Computed values

## KLaSiO$_4$ (Pnma)
r2SCAN results
heat of formation: -3.19 eV atom⁻¹